DFT results

an O vacancy with added H near the interface of amorphous SiO2 on amorphous InGaZnO4 (model 2), 3.4 Å into the amorphous InGaZnO4 from interface 2 by DFT-HSE06 (remark: one site in one model; the passivant doesn't stay bonded at the defect) → net spin moment (charge state +2) 1 μB, length of the H atom's shortest bond, to O (charge state +2) 0.968 Å, intrinsic atomic orbital (IAO) charge of the H atom (charge state +2) 0.39 e, largest Hirshfeld spin of one atom, on In (charge state +2) 0.45 μB
hydrogen interstitial embedded in the layer of an unsupported 2H-MoS2 monolayer by DFT-HSE06 (remark: the same atoms are lower as another defect; such sites, shapes and spins missed their lab check) → net spin moment (charge -1) 2 μB, distance from the H atom to its nearest neighbour, Mo (charge -1) 1.78 Å, Bader charge of the H atom (charge -1) -0.18 e
Ga vacancy containing 3 extra H near the interface of an amorphous Al2O3 film on amorphous InGa3Zn2O8, 2.2 Å into the amorphous InGa3Zn2O8 from interface 1 by DFT-HSE06 (remark: one site in one model) → net spin moment (charge state +1) 1 μB, largest Hirshfeld spin of one atom, on O (charge state +1) 0.59 μB
H interstitial near the m-HfO2(001)/a-SiO2 interface, 6.3 Å into the amorphous SiO2 from interface 1, bonded to 1 O at charge +1, bonded to 1 Si at charge -1 by DFT-HSE06 (remark: one site in one model) → net spin moment (charge state 0) 1 μB, intrinsic atomic orbital (IAO) charge of the H atom (charge state 0) 0.01 e, largest Hirshfeld spin of one atom, on H (charge state 0) 0.84 μB
regular silicon-silicon bond near the interface of SiO2 with (001) silicon (structural model 3), 1.6 Å into the Si from interface 1, at a site bonded to 1 O + 3 Si by DFT-HSE06 (remark: one site in one model) → net spin moment (charge state +1) 1 μB, shortest distance across the vacancy, Si-Si (charge state +1) 2.70 Å, largest Hirshfeld spin of one atom, on Si (charge state +1) 0.41 μB